Task: estimate the transition-state theory on r²SCAN+rVV10 result for bis(cyclopentadienyl)ruthenium adsorbed on monoclinic HfO2(-111) hydroxylated to 2.3 OH/nm² at terminal sites and 2.3 OH/nm² at bridging sites (surface cell area 1.31 nm², p = 10 Pa) (remark: not checked against measurements; the reference surface relaxed to a lower form).
Answer: log10 of the equilibrium site occupancy (fraction of sites) by the intact molecule at 250 °C, neglecting reactions -5.1

Task: estimate the transition-state theory on ωB97M-V//r²SCAN+rVV10 result for the reaction Ru(tmm)(CO)3 → Ru(tmm)(CO)2* + CO (Ru(tmm)(CO)3 = tricarbonyl(trimethylenemethane)ruthenium) at a full inhibitor layer of (dimethylamino)dimethyl(octyl)silane (bound by SiMe2(nOct)(NMe2) + H* → SiC10H23* + C2H7N; 2.8 per nm²), less one molecule per cell, on a-SiO2 with an OH site density of 4.1 sites/nm² (surface cell area 1.45 nm², p = 10 Pa) (remark: not checked against measurements; an unconfirmed saddle; one patch of a glass that a learned potential made; the reference layer relaxed to a lower form; the slab has a lower form; with estimated vibrations).
Answer: Arrhenius activation energy referenced to the adsorbed state at 250 °C 1.71 eV, log10[k(250 °C)/s⁻¹] for the adsorbed precursor state reacting -4.5, base-10 logarithm of the reverse rate coefficient in s⁻¹ at 250 °C 8.4 and log10 of the reaction probability per impingement at T = 250 °C -15.6

Q: What does transition-state theory on rev-vdW-DF2//r²SCAN+rVV10 give for tricarbonyl(trimethylenemethane)ruthenium adsorbed on a full inhibitor layer of methanesulfonic acid (bound by MeSO3H → CH3SO3* + ½ H2; 5.6 per nm²), less one molecule per cell, on bare TiN(100) (1.78 nm² cell) (remark: not checked against measurements; its electronic state is in doubt; with estimated vibrations)?
A: The activation energy for molecular desorption from the Arrhenius equation at 250 °C is 0.55 eV, the lg(k_des/s⁻¹), molecular desorption, T = 150 °C is 11.0, the lg(k_des/s⁻¹), molecular desorption, T = 250 °C is 12.2 and the lg(k_des/s⁻¹), molecular desorption, T = 350 °C is 13.1.

Task: estimate the transition-state theory on r²SCAN+rVV10 result for the reaction [C8H17S]* + HfCl4 → Cl* + [C8H17S]HfCl3 at a full inhibitor layer of 1-octanethiol (bound by OctSH → C8H17S* + ½ H2; 6.1 per nm²) on bare tungsten(110) (surface cell area 1.48 nm², p = 10 Pa) (remark: not checked against measurements; from a constrained structure, not a true saddle; the final products' energy is unknown; the top may be a constrained point on the way into the layer; with estimated vibrations).
Answer: log10(net TOF / s⁻¹) at 150 °C, without competing reactions -58.9, log10(net TOF / s⁻¹) at 250 °C, without competing reactions -47.8 and log10(net TOF / s⁻¹) at 350 °C, without competing reactions -40.3